First-principles data

Calculations on a single Na adatom on Ir(111) with r2SCAN+rVV10 yield a distance to the nearest Ir atom (at its lowest site) of 3.00 Å, a height above the clean surface's outermost atom (at its lowest site) of 2.55 Å, a Bader charge (at its lowest site) of 0.87 e, a magnitude of its Hirshfeld spin moment (at its lowest site) of 0.00 μB and an energy in the hcp hollow less that in the fcc hollow of -0.008 eV.